DFT results

Fe on W's site beside O on Se's site in free-standing monolayer 2H-WSe2 by r2SCAN+rVV10 (remark: such values missed their lab check) → ε(-2/-1) − E_v 2.03 eV, E_c − ε(-2/-1) -0.33 eV, (-1/-2) transition level referenced to vacuum -3.31 eV
wurtzite ZnO [P63mc], Li on Zn's site next to S on O's site, in its lowest form at each charge by r2SCAN (remark: its two charges lie on unlike sites or axes; one charge would lose its carrier to a band; not checked against measurements) → ε(-1/+1) − E_v -0.02 eV, pressure coefficient of ε(+1/-1) − E_V -12 meV/GPa, pressure coefficient of the energy separation from the (+1/-1) level up to the CBM 23 meV/GPa
AlGa₃P₄ [P4̄3m], silver interstitial, alloy with an ordered atomic arrangement by DD-RSH-CAM (remark: a lower state may be missing; less sure for a partly filled d or f shell; this method missed its lab check) → ε(-1/+1) − E_v 2.04 eV, E_c − ε(-1/+1) 0.33 eV
monoclinic Ga₂O₃, pair made of a hydrogen interstitial and a vacancy on the gallium sublattice, on Ga bonded to 4 O at 1.84 Å on average, magnetization 2 μB per cell at charge +2 and 1 μB per cell at charge +1 by r2SCAN (remark: the same atoms are lower as another defect; this method missed its lab check) → ε(+1/+2) − E_v 0.22 eV, E_c − ε(+1/+2) 2.81 eV
hexagonal La₂O₃ [P3̄m1], substitutional iron on the lanthanum site, M_tot = 7 μ_B at q = +2, M_tot = 6 μ_B at q = +1 by HISS (remark: the host itself traps this carrier about as well; this method missed its lab check) → ε(+1/+2) − E_v 1.13 eV, E_c − ε(+1/+2) 4.76 eV
rhombohedral AlLaO₃, substitutional silicon on the lanthanum site by DD-RSH-CAM (remark: r2SCAN misplaces the host's 4f levels; the host's gap may be too wide; this method missed its lab check) → ε(-1/+1) − E_v 4.38 eV, E_c − ε(-1/+1) 2.04 eV
4H-SiC [P63mc], Cl on C's site next to vanadium (V, which isn't a vacancy) on Si's site, in its lowest form at each charge by DD-r2SCAN (remark: not checked against measurements) → ε(+2/+3) − E_v 0.76 eV, pressure coefficient of ε(+3/+2) − E_V 7 meV/GPa, pressure coefficient of the energy separation from the (+3/+2) level up to the CBM -4 meV/GPa
Pb on Sn's site in free-standing monolayer 1T-SnSe2 by rev-vdW-DF2 (remark: such values missed their lab check) → ε(+1/+2) − E_v -0.52 eV, E_c − ε(+1/+2) 1.23 eV, (+2/+1) transition level referenced to vacuum -6.70 eV, ε(0/+1) − E_v -0.29 eV, E_c − ε(0/+1) 1.01 eV, (+1/0) transition level referenced to vacuum -6.47 eV